Simulation summary

Within r²SCAN, Ta4BeB3 (Amm2) is found to have a magnetic moment per atom of 0.0 Bohr magnetons per atom. Within r²SCAN, Zr4TaAl3 (I4/mcm) is found to have an atomic volume of 20 Å³/atom.